Simulation summary

H-transfer step from adsorbed CH3CHCHC to the Ru(10-11) surface, CH3CHCHC* → CH2CHCHC* + H* | harmonic transition-state theory on RPBE//rev-vdW-DF2 | log10 of the forward rate constant in s⁻¹ at 200 °C: 8.0 | log10 of the forward rate constant in s⁻¹ at 300 °C: 8.8 | log10 of the forward rate constant in s⁻¹ at 400 °C: 9.3 | log10 of the reverse rate coefficient in s⁻¹ per surface site at 300 °C, for unit coverages of the reacting species: 6.3
splitting of Al(CH3)Cl2* into co-products AlCl2* and CH3* on the (111) face of molybdenum | harmonic transition-state theory on r2SCAN+rVV10//rev-vdW-DF2 (remark: the same calculation in rev-vdW-DF2 missed its lab check on barriers) | log10 of the forward rate constant in s⁻¹ at 200 °C: 6.6 | log10 of the forward rate constant in s⁻¹ at 300 °C: 7.6 | log10 of the forward rate constant in s⁻¹ at 400 °C: 8.3 | log10 of the reverse rate coefficient in s⁻¹ per surface site at 300 °C, for unit coverages of the reacting species: 8.3 | log10 of the fraction of gas-phase collisions with the surface that lead to reaction at 300 °C: 0.0